First-principles data

O on N's site with added H near the interface of Al2O3 on Al0.25Ga0.75N(0001), 3.6 Å into the Al0.25Ga0.75N from interface 1, the Ga face, (0001), of Al0.25Ga0.75N against Al2O3; r2SCAN (remark: one site in one model; the same calculation in HSE06 missed its lab check); ε(+2/0) − E_VBM, Al0.25Ga0.75N: 1.67 eV
the reaction MoH2(EtCp)2* → MoH2(cyclo[C(CHCH3)CHCHCHCH])(EtCp)* + H* on Mo(110) precovered with 9.1 NH per nm², 1.75 nm² cell; rev-vdW-DF2 (remark: this method missed its lab check on clean surfaces' barriers; the layer has a lower arrangement that the search missed; the layer rearranges into a higher form than its reference, and a lower one may exist); ETS relative to the gas-phase reactant: -1.91 eV; ΔETS relative to the clean surface (gas-phase reference for both): 2.56 eV
gas-phase dissociative ionization e⁻ + Ti(SiH3)(NMe2)3 → Ti(NMe2)3 + SiH3⁺ + 2 e⁻; B2GP-PLYP-D3(BJ)//ωB97X-D3(BJ) (remark: not checked against measurements); thermodynamic energy threshold E_thr at 0 K: 10.73 eV
CuAl2 (I4/mcm), Mn-C pair (Mn on Cu's site and interstitial C), θ phase structure, 96-site supercell; PBEsol on rescaled r2SCAN geometries (remark: not checked against measurements; the functionals find different magnetic states; only an order of magnitude, with no vibrational entropy); log10 of the equilibrium association constant K = [XY]/([X][Y]) in dilute solution at 100 °C (pair and free-solute concentrations per host atom): 7.3; log10 of the equilibrium association constant K = [XY]/([X][Y]) in dilute solution at 400 °C (pair and free-solute concentrations per host atom): 4.5
a-SiO2/ML-MoS2, Si atom (bonded to 4 O at 1.58 to 1.80 Å; 2.7 Å from the defect's centre; 3.8 Å into the amorphous SiO2 from the interface) at an O vacancy (charge +2; 1.8 Å into the amorphous SiO2 from the interface) in a stack; HSE06 ΔSCF on HSE06+D3(BJ) geometries (remark: atoms' shifts narrowly missed their lab check; one small model of the interface; includes a wider rearrangement of the stack; the frozen core made Si's shifts 12% too large in test molecules); ΔBE(Si 2p) vs. the interior mean of defect-free amorphous SiO2: 2.13 eV
diffusion of the pair of substitutional B and a vacancy on Si sites along the (112)[1-10] symmetric tilt grain boundary in C11b WSi2; RPBE (remark: not checked against measurements); E_seg relative to the same defect in bulk WSi2 (negative = bound): -2.93 eV
the reaction Ta(N(CH3)2)4(NH2)* → Ta(N(CH3)2)3(NH2)* + N(CH3)2* on N-terminated ε-TaN(10-11); RPBE//rev-vdW-DF2 (remark: this method puts whole depositions too far uphill); ΔE_rxn (species adsorbed separately): -2.58 eV
amorphous 1:3:2 indium-gallium-zinc oxide, O atom (bonded to 1 In, 1 Ga and 1 Zn; 2.74 Å from the defect) (the higher in coupling of 2 such) at an O vacancy (charge +2; the missing O was bonded to 2 Ga and 1 Zn; nearest metals Ga at 2.0 Å, Zn at 2.2 Å, Ga at 2.2 Å, Ga at 2.9 Å and Ga at 2.9 Å); r2SCAN (remark: such values missed their lab check; a learned potential made the glass); ¹⁷O quadrupolar coupling constant C_Q: 6.37 MHz; quadrupolar asymmetry: 0.45
bare α-Al2O3(1-102), etch step *OH + *OH → *O + H2O(g) (H2O forming from OH and a neighbouring OH; once the site has reacted with 2 HF), 1.22 nm² cell; r2SCAN+rVV10 (remark: not checked against measurements; the initial surface may have a lower form); reaction barrier: 1.66 eV
dissociation of adsorbed CH3CHNHCH3 into adsorbed CH3CNHCH3 and H on the Co/Si-terminated CoSi2(110) surface; rev-vdW-DF2 (remark: this method missed its lab check); reaction barrier measured from the adsorbed reactant: 1.11 eV
tungsten (Im-3m), step kink (step edge ∥ [-111]) on the (211) surface, unreconstructed, from the vicinal (15 5 8) surface with kinks 8.2 Å apart and terraces 10.7 Å wide; PBEsol; E_kink(unrelaxed) − E_kink(relaxed): 107 meV; number of missing neighbors within 3.28 Å per kink, in excess of those of the straight step: 0.67
ordered Mg0.75Cd0.25Te (P-43m), Sb on the Te site, an ordered alloy, with the pure elements as reservoirs; r2SCAN+rVV10 with HSE06 band edges (remark: not checked against measurements); defect formation energy at mid-gap: 2.03 eV; most stable charge state with the Fermi level at midgap: -1 e
α-quartz silica (P3221), F on the O site next to a H interstitial defect, net spin 0 μB at charge +2 and 1 μB at charge +1, in a metastable form at charge +1; DD-r2SCAN (remark: one charge is never the lowest (negative U); the pair isn't bound at some charges; such values missed their lab check); reorganization energy in charge state +2, from the optimized geometry of charge state +1: 3.15 eV
aqueous oxidation of the Si-Si bond of Si(OH)-Si at a corner of a ten-atom cage cut from silicon and capped with H, as on a (111) face (a cluster model of silicon) by H2O2 with F⁻, 3 further explicit waters, etchant at 1 mol/L, its parts already together, multistep oxidation; r2SCAN-D4/SMD//B3LYP-D4 (remark: this method missed its lab check); G_rel of the reactant complex (RC) at 25 °C, with the infinitely separated reactants set to zero: 5.0 kJ mol⁻¹; ΔGIM relative to the sum of the isolated reactants (adduct intermediate, T = 25 °C): 45.8 kJ mol⁻¹; ΔG‡ of TS2 for Si–O formation with Si–Si cleavage, O–O cleavage and H transfer at 25 °C, measured from the separated reactants: 37.0 kJ mol⁻¹; ΔG(separated reactants → product complex) at 25 °C: -481.3 kJ mol⁻¹
amorphous oxide of In and Zn in the atomic ratio 1:3, O atom (bonded to 4 Zn; 2.89 Å from the defect) at an O vacancy holding two H (charge 0; as two H on metals; the missing O was bonded to 4 Zn; nearest metals Zn at 1.7 Å, Zn at 2.0 Å, Zn at 2.5 Å, Zn at 3.1 Å and Zn at 3.4 Å); r2SCAN (remark: not checked against measurements; a learned potential made the glass; includes a lasting rearrangement of the glass; with the core hole its sign may differ); initial-state O 1s core-level shift (CLS) from the mean O binding energy in the defect-free film: 0.35 eV; initial-state O 1s core-level shift (CLS) from the same atom's binding energy in the pristine structure: 0.00 eV
reactant complex of the gas-phase reaction Hf(MeCp)2(CH3)2 + SiF(OH)(OSiH3)2 → Hf(OSiF(OSiH3)2)(MeCp)(CH3)2 + MeCpH, singlet; second reactant: a molecular model of a silanol beside a fluoride; surface modeled: silica; MeCpH: 1-methylcyclopentadiene; ωB97X-D3(BJ); entropy change from the isolated reactants at 298 K and 1 bar: -199.3 J/(mol K); Hirshfeld charge of the first reactant fragment: 0.10 e